{"compound": "δ-AuSn", "space_group": "P63/mmc", "method": "PBE+D3(BJ)", "formation energy per atom [eV/atom]": -0.1, "measured": "formation enthalpy -30.5 kJ/mol (hexagonal, 298 K)"}